Calculated properties

Compound	Space group	Case	Method	avg. 1NN radial relaxation around the defect (+ outward, − inward) [angstrom]	Maximum atomic displacement in the host lattice [angstrom]
LiHfPtAl	F4̄3m, cubic	neutral Pt vacancy, 32-atom simulation cell	r2SCAN	-0.092	0.167